Calculated properties

With r2SCAN with spin–orbit coupling, we obtain for KSr2NbO5 (Immm, #71) a spin splitting ΔE_VB of 0.00 meV, an α (VB spin splitting) of 0.00 eV Å, a SOC-induced conduction-band spin splitting of 0.00 meV and a SOC-induced spin-splitting parameter α (conduction band) of 0.00 eV Å.